Simulation summary

compound & space group & case & method & remark & result \\
\hline
rhombohedral Ba2MgAu & R3m & - & HISS & - & average DOS within approximately ±0.2 eV of the Fermi level 0.734 states/eV per atom; mean Fermi velocity ⟨v_F⟩ 4.445 10⁵ m/s \\
MoReS4 & - & neutral Mo-on-Re antisite (site 2 of 2) in a sheet, 36-atom cell & DFT-PBEsol & doubtful: a missing or small moment may come from starting with too little spin, or none & vacuum work function 4.5 eV \\
AgCu7 & P4/mmm & (110) surface, 7.4 Å film & DFT-r2SCAN & doubtful & average DOS within approximately ±0.2 eV of the Fermi level 0.376 states/eV per atom \\
wolframite-type ScTaO4 & P2/c & Nb_Sc defect, site fraction 1/4 & DFT-r2SCAN & - & substitutional energy 4.4 eV \\